Simulation summary

Within HSE, the (Mg_Zr–v_O) defect complex in monoclinic O₂Zr (charge -1, spin 1/2, on the O site with 3 Zr at a mean 2.09 Å, about C1 symmetry, nucleus: Zr with 7 O at 2.06 to 2.27 Å, 3.4 Å from the atom with the most spin) (remark: hardly checked against measurements for such a metal; the orbital term is left out, and may be large; the isotropic part lacks core polarization) is found to have a ⁹¹Zr dipolar hyperfine term T (A∥ = a_iso + 2T) of 0.50 MHz.
Within PBEsol on HSE06 geometries, the (F_O–Zr_Hf) defect complex in m-HfO₂ (charge 0, spin 1/2, on the O site with 3 Hf at a mean 2.08 Å, about C1 symmetry, nucleus: Zr with 6 O at 2.13 to 2.27 Å and 1 F at 2.22 Å, part of the defect and with the most spin) (remark: hardly checked against measurements for such a metal; the orbital term is left out, and may be large; the isotropic part lacks core polarization) is found to have a ⁹¹Zr dipolar hyperfine term T (A∥ = a_iso + 2T) of -13.3 MHz.
Within DD-PBE0 on HSE06 geometries, the (Ti_Hf–Y_Zr) defect complex in HfO₄Zr (space group Pc) (polar orthorhombic phase, Hf and Zr in alternate (001) planes, charge 0, spin 1/2, about C1 symmetry, nucleus: Zr with 7 O at 1.98 to 2.29 Å, 3.15 Å from the atom with the most spin) (remark: hardly checked against measurements for such a metal; a lower, rearranged state exists; the isotropic part lacks core polarization) is found to have a ⁹¹Zr dipolar hyperfine term T (A∥ = a_iso + 2T) of -0.27 MHz.
The (La_Zr–N_O) defect complex in O₄SiZr (space group I4₁/amd) (charge 0, spin 1, about Cs symmetry, nucleus: Zr with 7 O at 2.05 to 2.30 Å and 1 N at 2.29 Å, 2.29 Å from the atom with the most spin) was studied in PBEsol on HSE06 geometries (remark: the ground state is unsure; the isotropic part lacks core polarization), where its ⁹¹Zr dipolar hyperfine term T (A∥ = a_iso + 2T) equals 0.43 MHz.